At the rSCAN level, Pb2BiNbO6 [C2/m] (remark: doubtful: it includes the strain energy of another functional's geometry) shows a formation energy from the elements of -1.82 eV atom⁻¹. According to DFT (LDA), Zr3Cu4Ga2 [P-62m] has a formation energy from the elements of -0.42 eV atom⁻¹.